The (13-1) facet of monoclinic TiGeSi [#15] was studied in LDA, where its surface energy σ equals 1.86 J m-2.
Within PBEsol, the (211) surface of HfRh3B [Pm-3m] is found to have a surface energy σ of 2.59 J m-2.
The (110) surface of ScRh2Tl [Fm-3m] was studied in r2SCAN, where its surface energy σ equals 1.41 J m-2.
Within r2SCAN, the (111) facet of cubic PmAg4Cd [#216] is found to have a surface energy σ of 1.04 J m-2.
The (111) facet of orthorhombic Ag16Sn7WTe8S16 [#42] was studied in r2SCAN (remark: may be polar), where its surface energy σ equals 0.32 J m-2.
The (010) facet of triclinic Pb16FeZr15O48 [#1] was studied in r2SCAN (remark: may be polar), where its surface energy σ equals 0.96 J m-2.
Within r2SCAN, the (01-12) facet of trigonal Cu4ZnAl5 [#164] is found to have a surface energy σ of 1.22 J m-2.
The (10-1) facet of monoclinic Fe3NiAs4 [#6] was studied in r2SCAN+rVV10, where its surface energy σ equals 1.18 J m-2.
The (2-1-13) facet of rhombohedral Zr6ON [#148] was studied in r2SCAN, where its surface energy σ equals 1.83 J m-2.
The (170) facet of orthorhombic CaPtZn2 [#63] was studied in r2SCAN, where its surface energy σ equals 0.91 J m-2.
The (21-34) facet of rhombohedral tristrontium tungstate [#148] was studied in r2SCAN, where its surface energy σ equals 0.85 J m-2.
The (11-20) facet of rhombohedral ScZrMnNi3 [#160] was studied in r2SCAN, where its surface energy σ equals 2.14 J m-2.
Within r2SCAN, the (102) surface of CeCu2Ge2 [I4/mmm] is found to have a surface energy σ of 1.22 J m-2.
Within r2SCAN+U, the (100) facet of spinel manganese ferrite (remark: may be polar) is found to have a surface energy σ of 1.49 J m-2.
The (12-32) facet of rhombohedral Pb3FeSn12Te16 [#160] was studied in r2SCAN+rVV10, where its surface energy σ equals 0.38 J m-2.
The (11-20) facet of rhombohedral Ag24SeS7F8 [#146] was studied in r2SCAN, where its surface energy σ equals 0.37 J m-2.